yttrium lutetium silicide (YLuSi2) [Amm2] by PET-OMat-S (machine-learned potential) (remark: without LO-TO splitting) → highest zone-center phonon frequency 341 cm⁻¹
Ga3Al3As4Sb2 [P3m1] by PET-OMAD-S (machine-learned potential) (remark: without LO-TO splitting) → highest zone-center phonon frequency 356 cm⁻¹